Simulation summary

- ReB₂ (#166): r²SCAN formation energy -0.38 eV/atom
- P₂O₂Te (#1): r2SCAN+rVV10 volume 19.4 Å³/atom